Relaxed structures from a DFT study of Al(CH3CH(CH2)CH3)(Me-amd) adsorbed on Al/Cu-terminated η2-CuAl(001) (axes b < c < a)

They can include metastable forms and reference structures, such as a clean host or a free molecule. Learned potentials proposed many of the starting structures, and made any amorphous part.

A slab (Al73C8Cu66H18N2), relaxed in rev-vdW-DF2 with the first 96 atoms held:
167
Lattice="12.7364 0 0 -3.9308 11.6078 0 0 0 30" pbc="T T F"
Al 2.988 1.012 6
Al 9.356 1.012 6
Cu 0.957 2.48 6.026
Cu 7.325 2.48 6.026
Al 1.677 4.881 6
Al 8.045 4.881 6
Cu -0.354 6.35 6.026
Cu 6.015 6.35 6.026
Al 0.367 8.75 6
Al 6.735 8.75 6
Cu -1.664 10.219 6.026
Cu 4.704 10.219 6.026
Al 0.236 0.08 6.053
Al 6.604 0.08 6.053
Al -1.074 3.949 6.053
Al 5.294 3.949 6.053
Al -2.385 7.819 6.053
Al 3.984 7.819 6.053
Cu 3.058 3.192 7.314
Cu 9.426 3.192 7.314
Cu 1.748 7.061 7.314
Cu 8.116 7.061 7.314
Cu 0.438 10.931 7.314
Cu 6.806 10.931 7.314
Cu 5.284 1.789 7.399
Cu 11.652 1.789 7.399
Cu 3.973 5.659 7.399
Cu 10.341 5.659 7.399
Cu 2.663 9.528 7.399
Cu 9.031 9.528 7.399
Al 0.909 2.464 8.638
Al 7.277 2.464 8.638
Al -0.401 6.334 8.638
Al 5.967 6.334 8.638
Al -1.711 10.203 8.638
Al 4.657 10.203 8.638
Al 3.487 1.181 8.86
Al 9.855 1.181 8.86
Al 2.177 5.05 8.86
Al 8.545 5.05 8.86
Al 0.866 8.919 8.86
Al 7.235 8.919 8.86
Al 4.754 3.767 9.083
Al 11.123 3.767 9.083
Al 3.444 7.636 9.083
Al 9.812 7.636 9.083
Al 2.134 11.505 9.083
Al 8.502 11.505 9.083
Cu 1.69 0.572 10.321
Cu 8.059 0.572 10.321
Cu 0.38 4.442 10.321
Cu 6.748 4.442 10.321
Cu -0.93 8.311 10.321
Cu 5.438 8.311 10.321
Cu 2.605 3.039 10.406
Cu 8.974 3.039 10.406
Cu 1.295 6.908 10.406
Cu 7.663 6.908 10.406
Cu -0.015 10.777 10.406
Cu 6.353 10.777 10.406
Al 3.986 1.35 11.72
Al 10.354 1.35 11.72
Al 0.37 2.282 11.668
Al 6.738 2.282 11.668
Cu 4.707 3.75 11.694
Cu 11.075 3.75 11.694
Al 2.676 5.219 11.72
Al 9.044 5.219 11.72
Al -0.941 6.151 11.668
Al 5.427 6.151 11.668
Cu 3.397 7.62 11.694
Cu 9.765 7.62 11.694
Al 1.366 9.088 11.72
Al 7.734 9.088 11.72
Al -2.251 10.02 11.668
Al 4.117 10.02 11.668
Cu 2.086 11.489 11.694
Cu 8.455 11.489 11.694
Cu 1.75 0.593 12.982
Cu 8.119 0.593 12.982
Cu 0.44 4.462 12.982
Cu 6.808 4.462 12.982
Cu -0.87 8.331 12.982
Cu 5.498 8.331 12.982
Cu 2.666 3.059 13.067
Cu 9.034 3.059 13.067
Cu 1.355 6.928 13.067
Cu 7.723 6.928 13.067
Cu 0.045 10.798 13.067
Cu 6.413 10.798 13.067
Al 4.659 3.734 14.305
Al 11.028 3.734 14.305
Al 3.349 7.604 14.305
Al 9.717 7.604 14.305
Al 2.039 11.473 14.305
Al 8.407 11.473 14.305
Al -0.458 6.313 14.535
Al -1.783 10.179 14.55
Al 0.842 2.441 14.552
Al 7.271 2.411 14.573
Al 5.93 6.371 14.572
Al 4.593 10.181 14.555
Al 8.538 5.048 14.705
Al 9.804 1.129 14.784
Al 3.422 1.162 14.764
Al 2.117 5.022 14.762
Al 0.798 8.9 14.779
Al 7.165 8.93 14.783
Cu 6.358 4.309 15.937
Cu 5.421 1.876 16.033
Cu 4.137 5.674 16.03
Cu 10.515 5.715 16.038
Cu 11.79 1.843 16.095
Cu 2.815 9.579 16.074
Cu 9.174 9.57 16.1
Cu 1.214 0.423 16.193
Cu 7.559 0.446 16.226
Cu -0.08 4.27 16.187
Cu 4.966 8.11 16.223
Cu -1.405 8.151 16.194
Al 10.296 3.504 17.149
Al 7.681 11.229 17.134
Al 1.379 11.269 17.146
Cu 8.411 5.005 17.185
Al 9 7.339 17.169
Al 2.705 7.364 17.151
Cu 3.367 1.166 17.276
Cu 9.625 1.165 17.306
Al 1.445 2.647 17.286
Cu 2.076 4.99 17.275
Al 0.055 6.468 17.297
Cu 7.044 8.792 17.306
Cu 0.717 8.868 17.294
Al 5.06 10.339 17.324
Al -1.27 10.37 17.312
Al 7.47 2.671 17.519
Al 4.268 3.602 17.489
Al 6.24 6.286 17.513
C 5.348 3.969 19.225
N 6.663 3.142 19.27
N 5.878 5.427 19.264
Al 7.727 4.788 19.491
H 10.746 5.651 19.569
H 4.164 6.515 19.949
H 5.974 1.234 19.962
H 5.734 7.33 20.14
H 7.714 1.553 20.153
C 6.715 2.014 20.218
H 10.183 3.171 20.153
C 5.228 6.354 20.209
H 4.127 2.621 20.39
C 4.463 3.668 20.428
H 3.556 4.287 20.387
C -1.813 5.819 20.646
H -0.743 5.64 20.843
H -2.024 6.88 20.855
C 10.372 3.427 21.213
H 6.553 2.322 21.262
C 8.545 5.184 21.257
H 5.287 6.015 21.254
H 11.431 3.205 21.418
H 4.95 3.837 21.406
C 10.039 4.896 21.486
H 8.337 6.251 21.467
H 9.756 2.752 21.829
H 7.943 4.617 21.996
H 10.274 5.094 22.55

A slab (Al73C8Cu66H18N2), relaxed in rev-vdW-DF2 with the first 96 atoms held:
167
Lattice="12.7364 0 0 -3.9308 11.6078 0 0 0 30" pbc="T T F"
Al 2.988 1.012 6
Al 9.356 1.012 6
Cu 0.957 2.48 6.026
Cu 7.325 2.48 6.026
Al 1.677 4.881 6
Al 8.045 4.881 6
Cu -0.354 6.35 6.026
Cu 6.015 6.35 6.026
Al 0.367 8.75 6
Al 6.735 8.75 6
Cu -1.664 10.219 6.026
Cu 4.704 10.219 6.026
Al 0.236 0.08 6.053
Al 6.604 0.08 6.053
Al -1.074 3.949 6.053
Al 5.294 3.949 6.053
Al -2.385 7.819 6.053
Al 3.984 7.819 6.053
Cu 3.058 3.192 7.314
Cu 9.426 3.192 7.314
Cu 1.748 7.061 7.314
Cu 8.116 7.061 7.314
Cu 0.438 10.931 7.314
Cu 6.806 10.931 7.314
Cu 5.284 1.789 7.399
Cu 11.652 1.789 7.399
Cu 3.973 5.659 7.399
Cu 10.341 5.659 7.399
Cu 2.663 9.528 7.399
Cu 9.031 9.528 7.399
Al 0.909 2.464 8.638
Al 7.277 2.464 8.638
Al -0.401 6.334 8.638
Al 5.967 6.334 8.638
Al -1.711 10.203 8.638
Al 4.657 10.203 8.638
Al 3.487 1.181 8.86
Al 9.855 1.181 8.86
Al 2.177 5.05 8.86
Al 8.545 5.05 8.86
Al 0.866 8.919 8.86
Al 7.235 8.919 8.86
Al 4.754 3.767 9.083
Al 11.123 3.767 9.083
Al 3.444 7.636 9.083
Al 9.812 7.636 9.083
Al 2.134 11.505 9.083
Al 8.502 11.505 9.083
Cu 1.69 0.572 10.321
Cu 8.059 0.572 10.321
Cu 0.38 4.442 10.321
Cu 6.748 4.442 10.321
Cu -0.93 8.311 10.321
Cu 5.438 8.311 10.321
Cu 2.605 3.039 10.406
Cu 8.974 3.039 10.406
Cu 1.295 6.908 10.406
Cu 7.663 6.908 10.406
Cu -0.015 10.777 10.406
Cu 6.353 10.777 10.406
Al 3.986 1.35 11.72
Al 10.354 1.35 11.72
Al 0.37 2.282 11.668
Al 6.738 2.282 11.668
Cu 4.707 3.75 11.694
Cu 11.075 3.75 11.694
Al 2.676 5.219 11.72
Al 9.044 5.219 11.72
Al -0.941 6.151 11.668
Al 5.427 6.151 11.668
Cu 3.397 7.62 11.694
Cu 9.765 7.62 11.694
Al 1.366 9.088 11.72
Al 7.734 9.088 11.72
Al -2.251 10.02 11.668
Al 4.117 10.02 11.668
Cu 2.086 11.489 11.694
Cu 8.455 11.489 11.694
Cu 1.75 0.593 12.982
Cu 8.119 0.593 12.982
Cu 0.44 4.462 12.982
Cu 6.808 4.462 12.982
Cu -0.87 8.331 12.982
Cu 5.498 8.331 12.982
Cu 2.666 3.059 13.067
Cu 9.034 3.059 13.067
Cu 1.355 6.928 13.067
Cu 7.723 6.928 13.067
Cu 0.045 10.798 13.067
Cu 6.413 10.798 13.067
Al 4.659 3.734 14.305
Al 11.028 3.734 14.305
Al 3.349 7.604 14.305
Al 9.717 7.604 14.305
Al 2.039 11.473 14.305
Al 8.407 11.473 14.305
Al 7.224 2.444 14.541
Al 5.895 6.309 14.55
Al 0.873 2.501 14.573
Al -0.465 6.311 14.555
Al -1.718 10.151 14.574
Al 4.589 10.179 14.553
Al 3.483 1.18 14.693
Al 9.796 1.151 14.765
Al 8.477 5.032 14.779
Al 2.107 5.061 14.784
Al 0.816 8.867 14.782
Al 7.17 8.9 14.765
Cu 1.296 0.438 15.937
Cu 5.457 1.846 16.039
Cu 11.815 1.804 16.035
Cu 9.169 9.615 16.035
Cu 4.117 5.699 16.101
Cu 10.494 5.709 16.075
Cu 2.8 9.582 16.096
Cu 7.599 0.401 16.188
Cu -0.092 4.24 16.223
Cu 6.274 4.281 16.194
Cu -1.43 8.182 16.224
Cu 4.962 8.162 16.194
Al 10.38 3.493 17.149
Al 2.624 7.36 17.135
Al 9.057 7.399 17.147
Al 1.306 11.244 17.149
Cu 3.347 1.131 17.158
Al 3.943 3.467 17.172
Cu 9.754 1.12 17.28
Al 7.726 2.595 17.312
Cu 1.987 4.923 17.307
Cu 8.395 4.997 17.295
Al 0.003 6.469 17.323
Al 6.408 6.501 17.311
Cu 0.636 8.903 17.303
Cu 7.116 8.906 17.278
Al 5.194 10.385 17.287
Al 1.182 2.418 17.514
Al -1.519 10.404 17.518
Al 8.021 11.342 17.496
C 0.301 0.102 19.233
N 0.837 1.559 19.273
N -2.315 10.881 19.277
Al 2.682 0.915 19.46
H 5.62 1.489 19.884
H -0.867 2.655 19.972
H -3.003 8.978 19.983
H 1.075 10.673 20.116
C 0.197 2.488 20.224
H 0.708 3.461 20.154
H -1.261 9.294 20.162
C -2.259 9.757 20.231
H 11.247 0.425 20.396
H 7.883 10.365 20.398
C 8.222 11.411 20.436
H 2.703 10.986 20.755
C 5.293 1.107 20.874
C 1.634 11.209 20.903
C 3.788 1.399 21.027
H 3.635 2.487 21.173
H 0.261 2.146 21.268
H -2.414 10.071 21.275
H 8.71 11.578 21.413
H 7.207 1.627 21.798
C 6.131 1.823 21.937
H 5.976 2.912 21.895
H 1.329 10.78 21.873
H 3.412 0.919 21.952
H 5.851 1.481 22.947

A slab (Al73C8Cu66H18N2), relaxed in rev-vdW-DF2 with the first 96 atoms held:
167
Lattice="12.7364 0 0 -3.9308 11.6078 0 0 0 30" pbc="T T F"
Al 2.988 1.012 6
Al 9.356 1.012 6
Cu 0.957 2.48 6.026
Cu 7.325 2.48 6.026
Al 1.677 4.881 6
Al 8.045 4.881 6
Cu -0.354 6.35 6.026
Cu 6.015 6.35 6.026
Al 0.367 8.75 6
Al 6.735 8.75 6
Cu -1.664 10.219 6.026
Cu 4.704 10.219 6.026
Al 0.236 0.08 6.053
Al 6.604 0.08 6.053
Al -1.074 3.949 6.053
Al 5.294 3.949 6.053
Al -2.385 7.819 6.053
Al 3.984 7.819 6.053
Cu 3.058 3.192 7.314
Cu 9.426 3.192 7.314
Cu 1.748 7.061 7.314
Cu 8.116 7.061 7.314
Cu 0.438 10.931 7.314
Cu 6.806 10.931 7.314
Cu 5.284 1.789 7.399
Cu 11.652 1.789 7.399
Cu 3.973 5.659 7.399
Cu 10.341 5.659 7.399
Cu 2.663 9.528 7.399
Cu 9.031 9.528 7.399
Al 0.909 2.464 8.638
Al 7.277 2.464 8.638
Al -0.401 6.334 8.638
Al 5.967 6.334 8.638
Al -1.711 10.203 8.638
Al 4.657 10.203 8.638
Al 3.487 1.181 8.86
Al 9.855 1.181 8.86
Al 2.177 5.05 8.86
Al 8.545 5.05 8.86
Al 0.866 8.919 8.86
Al 7.235 8.919 8.86
Al 4.754 3.767 9.083
Al 11.123 3.767 9.083
Al 3.444 7.636 9.083
Al 9.812 7.636 9.083
Al 2.134 11.505 9.083
Al 8.502 11.505 9.083
Cu 1.69 0.572 10.321
Cu 8.059 0.572 10.321
Cu 0.38 4.442 10.321
Cu 6.748 4.442 10.321
Cu -0.93 8.311 10.321
Cu 5.438 8.311 10.321
Cu 2.605 3.039 10.406
Cu 8.974 3.039 10.406
Cu 1.295 6.908 10.406
Cu 7.663 6.908 10.406
Cu -0.015 10.777 10.406
Cu 6.353 10.777 10.406
Al 3.986 1.35 11.72
Al 10.354 1.35 11.72
Al 0.37 2.282 11.668
Al 6.738 2.282 11.668
Cu 4.707 3.75 11.694
Cu 11.075 3.75 11.694
Al 2.676 5.219 11.72
Al 9.044 5.219 11.72
Al -0.941 6.151 11.668
Al 5.427 6.151 11.668
Cu 3.397 7.62 11.694
Cu 9.765 7.62 11.694
Al 1.366 9.088 11.72
Al 7.734 9.088 11.72
Al -2.251 10.02 11.668
Al 4.117 10.02 11.668
Cu 2.086 11.489 11.694
Cu 8.455 11.489 11.694
Cu 1.75 0.593 12.982
Cu 8.119 0.593 12.982
Cu 0.44 4.462 12.982
Cu 6.808 4.462 12.982
Cu -0.87 8.331 12.982
Cu 5.498 8.331 12.982
Cu 2.666 3.059 13.067
Cu 9.034 3.059 13.067
Cu 1.355 6.928 13.067
Cu 7.723 6.928 13.067
Cu 0.045 10.798 13.067
Cu 6.413 10.798 13.067
Al 4.659 3.734 14.305
Al 11.028 3.734 14.305
Al 3.349 7.604 14.305
Al 9.717 7.604 14.305
Al 2.039 11.473 14.305
Al 8.407 11.473 14.305
Al -0.454 6.313 14.54
Al 0.841 2.441 14.552
Al 7.27 2.412 14.572
Al 5.933 6.372 14.576
Al -1.783 10.179 14.55
Al 4.592 10.18 14.555
Al 8.543 5.047 14.69
Al 9.803 1.13 14.785
Al 3.421 1.161 14.766
Al 2.118 5.021 14.765
Al 0.798 8.901 14.78
Al 7.164 8.932 14.781
Cu 6.353 4.307 15.937
Cu 5.42 1.877 16.034
Cu 4.139 5.675 16.037
Cu 10.517 5.711 16.04
Cu 11.789 1.844 16.096
Cu 2.815 9.579 16.075
Cu 9.175 9.57 16.101
Cu 1.215 0.424 16.194
Cu 7.562 0.444 16.223
Cu -0.078 4.27 16.188
Cu 4.964 8.109 16.224
Cu -1.406 8.15 16.193
Al 8.987 7.33 17.145
Al 7.683 11.229 17.136
Al 1.379 11.268 17.146
Al 10.306 3.507 17.172
Cu 8.407 4.992 17.152
Al 2.702 7.364 17.151
Cu 3.37 1.168 17.28
Cu 9.627 1.166 17.31
Al 1.451 2.648 17.284
Cu 2.077 4.991 17.28
Al 0.048 6.465 17.311
Cu 7.042 8.794 17.303
Cu 0.714 8.866 17.297
Al 5.061 10.339 17.323
Al -1.272 10.37 17.313
Al 7.467 2.66 17.514
Al 4.277 3.607 17.5
Al 6.248 6.287 17.518
C 5.366 3.972 19.236
N 6.672 3.134 19.274
N 5.916 5.425 19.281
Al 7.759 4.76 19.455
H 10.619 5.639 19.781
H 8.98 7.546 19.945
H 5.978 1.232 19.974
H 4.226 6.537 19.992
H 7.721 1.541 20.152
C 6.725 2.007 20.224
C 5.289 6.356 20.239
H 5.811 7.324 20.172
H 4.134 2.634 20.401
C 4.482 3.677 20.441
H 3.582 4.307 20.404
H -2.123 8.028 20.465
C 9.763 7.372 20.707
C 10.181 5.902 20.767
C 8.962 4.99 21.011
H 6.572 2.318 21.268
H 9.31 3.966 21.253
H 5.353 6.008 21.281
H 4.974 3.837 21.417
H -0.588 6.34 21.616
H 9.345 7.696 21.676
H -1.117 4.653 21.834
C -1.461 5.699 21.818
H 8.414 5.338 21.908
H -1.837 5.945 22.825

A slab (Al73C8Cu66H18N2), relaxed in rev-vdW-DF2 with the first 96 atoms held:
167
Lattice="12.7364 0 0 -3.9308 11.6078 0 0 0 30" pbc="T T F"
Al 2.988 1.012 6
Al 9.356 1.012 6
Cu 0.957 2.48 6.026
Cu 7.325 2.48 6.026
Al 1.677 4.881 6
Al 8.045 4.881 6
Cu -0.354 6.35 6.026
Cu 6.015 6.35 6.026
Al 0.367 8.75 6
Al 6.735 8.75 6
Cu -1.664 10.219 6.026
Cu 4.704 10.219 6.026
Al 0.236 0.08 6.053
Al 6.604 0.08 6.053
Al -1.074 3.949 6.053
Al 5.294 3.949 6.053
Al -2.385 7.819 6.053
Al 3.984 7.819 6.053
Cu 3.058 3.192 7.314
Cu 9.426 3.192 7.314
Cu 1.748 7.061 7.314
Cu 8.116 7.061 7.314
Cu 0.438 10.931 7.314
Cu 6.806 10.931 7.314
Cu 5.284 1.789 7.399
Cu 11.652 1.789 7.399
Cu 3.973 5.659 7.399
Cu 10.341 5.659 7.399
Cu 2.663 9.528 7.399
Cu 9.031 9.528 7.399
Al 0.909 2.464 8.638
Al 7.277 2.464 8.638
Al -0.401 6.334 8.638
Al 5.967 6.334 8.638
Al -1.711 10.203 8.638
Al 4.657 10.203 8.638
Al 3.487 1.181 8.86
Al 9.855 1.181 8.86
Al 2.177 5.05 8.86
Al 8.545 5.05 8.86
Al 0.866 8.919 8.86
Al 7.235 8.919 8.86
Al 4.754 3.767 9.083
Al 11.123 3.767 9.083
Al 3.444 7.636 9.083
Al 9.812 7.636 9.083
Al 2.134 11.505 9.083
Al 8.502 11.505 9.083
Cu 1.69 0.572 10.321
Cu 8.059 0.572 10.321
Cu 0.38 4.442 10.321
Cu 6.748 4.442 10.321
Cu -0.93 8.311 10.321
Cu 5.438 8.311 10.321
Cu 2.605 3.039 10.406
Cu 8.974 3.039 10.406
Cu 1.295 6.908 10.406
Cu 7.663 6.908 10.406
Cu -0.015 10.777 10.406
Cu 6.353 10.777 10.406
Al 3.986 1.35 11.72
Al 10.354 1.35 11.72
Al 0.37 2.282 11.668
Al 6.738 2.282 11.668
Cu 4.707 3.75 11.694
Cu 11.075 3.75 11.694
Al 2.676 5.219 11.72
Al 9.044 5.219 11.72
Al -0.941 6.151 11.668
Al 5.427 6.151 11.668
Cu 3.397 7.62 11.694
Cu 9.765 7.62 11.694
Al 1.366 9.088 11.72
Al 7.734 9.088 11.72
Al -2.251 10.02 11.668
Al 4.117 10.02 11.668
Cu 2.086 11.489 11.694
Cu 8.455 11.489 11.694
Cu 1.75 0.593 12.982
Cu 8.119 0.593 12.982
Cu 0.44 4.462 12.982
Cu 6.808 4.462 12.982
Cu -0.87 8.331 12.982
Cu 5.498 8.331 12.982
Cu 2.666 3.059 13.067
Cu 9.034 3.059 13.067
Cu 1.355 6.928 13.067
Cu 7.723 6.928 13.067
Cu 0.045 10.798 13.067
Cu 6.413 10.798 13.067
Al 4.659 3.734 14.305
Al 11.028 3.734 14.305
Al 3.349 7.604 14.305
Al 9.717 7.604 14.305
Al 2.039 11.473 14.305
Al 8.407 11.473 14.305
Al 0.852 2.442 14.545
Al -1.775 10.181 14.543
Al 4.596 10.16 14.526
Al 7.274 2.465 14.62
Al -0.47 6.315 14.556
Al 5.954 6.338 14.594
Al 9.835 1.121 14.742
Al 3.438 1.161 14.764
Al 2.111 5.028 14.767
Al 8.488 5.045 14.779
Al 0.794 8.896 14.784
Al 7.179 8.932 14.754
Cu 4.13 5.685 16.046
Cu 7.611 0.38 16.098
Cu 11.82 1.838 16.08
Cu 5.434 1.883 16.091
Cu 6.29 4.311 16.082
Cu 10.472 5.712 16.1
Cu 2.816 9.571 16.071
Cu 9.189 9.57 16.076
Cu 1.239 0.425 16.17
Cu -0.104 4.275 16.181
Cu 4.979 8.122 16.158
Cu -1.41 8.15 16.192
Al 10.264 3.481 17.107
Al 2.658 7.356 17.092
Al 1.393 11.26 17.143
Cu 9.721 1.091 17.239
Al 8.997 7.356 17.186
Al 7.754 11.223 17.152
Cu 3.363 1.169 17.277
Al 1.413 2.641 17.288
Cu 2.029 4.995 17.279
Cu 8.299 5.013 17.325
Al 0.01 6.466 17.329
Cu 7.066 8.824 17.259
Cu 0.707 8.871 17.306
Al 5.091 10.331 17.278
Al -1.271 10.372 17.309
Al 4.168 3.615 17.435
Al 7.633 2.398 17.506
Al 6.225 6.433 17.594
Al 7.005 4.089 19.259
N 4.952 4.026 19.357
N 5.234 6.333 19.375
H 5.825 8.305 19.733
H 5.043 1.984 19.828
C 4.588 5.284 19.84
H 4.065 8.086 19.777
H 9.81 3.255 20.071
C 5.028 7.619 20.052
H 3.458 2.699 20.181
C 4.543 2.881 20.219
H 2.786 4.605 20.79
H 10.276 4.792 20.843
H 3 6.37 20.796
C 3.522 5.411 20.886
C 9.929 3.766 21.044
H 7.92 1.833 21.074
C 7.536 4.618 21.124
H 7.884 5.666 21.061
H 5.073 7.502 21.145
H 4.857 3.035 21.263
H 10.719 3.235 21.598
C 8.608 3.761 21.819
H 6.624 4.641 21.754
H 3.959 5.353 21.899
C 8.12 2.327 22.042
H 8.872 1.725 22.576
H 7.189 2.307 22.631
H 8.81 4.202 22.816
